First-principles data

DFT-r2SCAN run on hexagonal palladium silicide [P-62m, no. 189], substitutional La on the Si site, the lowest of the inequivalent sites, rich limits set by the pure elements or spontaneous vacancies, ignoring other compounds (remark: not checked against measurements) finished: defect formation energy of dissolved La, Pd-rich chemical potentials, bulk La reference = -1.46 eV, defect formation energy of dissolved La, Si-rich chemical potentials, bulk La reference = 0.61 eV
RPBE on r²SCAN geometries run on interstitial Sb in amorphous Ta75Si25, relaxed from the largest voids, mean over sites (remark: not checked against measurements; a learned potential made the glass) finished: solution energy relative to bulk Sb = 2.04 eV
optB86b-vdW on r²SCAN geometries run on cubic trinickel silicide [Pm-3m, no. 221], substitutional Bi on the Si site, rich limits set by the pure elements or spontaneous vacancies, ignoring other compounds (remark: not checked against measurements) finished: defect formation energy of dissolved Bi, Ni-rich chemical potentials, bulk Bi reference = 1.29 eV, defect formation energy of dissolved Bi, Si-rich chemical potentials, bulk Bi reference = 3.10 eV
PBEsol on r²SCAN geometries run on interstitial Pd in amorphous Ru50Zr50, relaxed from the largest voids, mean over sites (remark: not checked against measurements; a learned potential made the glass) finished: solution energy relative to bulk Pd = -0.73 eV, E_sol at the saddle point of the easiest hop, referenced to bulk Pd = 0.37 eV
DFT-r2SCAN run on Nb2N [P-31m], Ir on N's site, the lowest of the inequivalent sites (remark: not checked against measurements) finished: Ir impurity formation energy, referenced to bulk Ir and N2 = 6.68 eV
optB86b-vdW on r²SCAN geometries run on hexagonal osmium [P63/mmc, no. 194], Sn on a lattice site (remark: not checked against measurements) finished: solution energy of Sn relative to bulk Sn = 1.95 eV
PBEsol on r²SCAN geometries run on orthorhombic dinickel silicide [Pnma, no. 62], substitutional Y on the Ni site, the lowest of the inequivalent sites, rich limits set by the pure elements or spontaneous vacancies, ignoring other compounds (remark: not checked against measurements) finished: defect formation energy of dissolved Y, Ni-rich chemical potentials, bulk Y reference = 2.14 eV, defect formation energy of dissolved Y, Si-rich chemical potentials, bulk Y reference = 1.20 eV
PBEsol on r²SCAN geometries run on interstitial Rh in amorphous Sc2O3, charge +2, Fermi level at mid-gap, mean over cells' lowest sites (remark: not checked against measurements; a learned potential made the glass) finished: solution energy relative to bulk Rh = 2.33 eV, solution energy relative to a free Rh atom = -4.34 eV
DFT-r2SCAN run on PtAl2 [Fm-3m], Mo on Pt's site, rich limits set by the pure elements or spontaneous vacancies, ignoring other compounds (remark: not checked against measurements) finished: defect formation energy of dissolved Mo, Pt-rich chemical potentials, bulk Mo reference = 4.73 eV, defect formation energy of dissolved Mo, Al-rich chemical potentials, bulk Mo reference = 1.83 eV
RPBE on r²SCAN geometries run on cubic AlMo3 [Pm-3n, no. 223], substitutional K on the Al site, rich limits set by the pure elements or spontaneous vacancies, ignoring other compounds (remark: not checked against measurements) finished: defect formation energy of dissolved K, Mo-rich chemical potentials, bulk K reference = 7.62 eV, defect formation energy of dissolved K, Al-rich chemical potentials, bulk K reference = 8.54 eV
optB86b-vdW on r²SCAN geometries run on Ni2Al3 [P-3m1], Au on Ni's site (remark: not checked against measurements) finished: dissolution energy of Au with elemental bulk Au and Ni as reference states = 0.75 eV
optB86b-vdW on r²SCAN geometries run on trigonal tantalum hemicarbide [P-3m1, no. 164], Cr in an interstitial position (remark: not checked against measurements) finished: solution energy of Cr relative to bulk Cr = 4.83 eV